Calculated properties

| Crystal | Symmetry | Case | Functional | Remark | Result |
|---|---|---|---|---|---|
| Si2N2O | Cmc21 | Al on Si's site | hybrid DFT (HSE06) | - | net spin moment (charge +1) 2 μB; net spin moment (charge 0) 1 μB; net spin moment (charge -1) 0 μB |
| m-zirconium(IV) oxide | - | Sc replacing Zr adjacent to Ge replacing Zr (ScZr–GeZr) | hybrid DFT (HSE06) | the host may rearrange around Ge_Zr–Sc_Zr(+1) | net spin moment (charge +1) 2 μB |
| InGaZnO4 (indium gallium zinc oxide) | P2/m | Hf replacing In adjacent to F replacing O (HfIn–FO), an ordered alloy | hybrid DFT (HSE06) | - | net spin moment (charge +2) 0 μB |
| zinc-blende gallium(III) antimonide | - | Ga-on-Sb antisite defect adjacent to a Ga-on-Sb antisite defect (GaSb–GaSb) | hybrid DFT (HSE06) | - | net spin moment (charge -2) 0 μB; net spin moment (charge -3) 1 μB |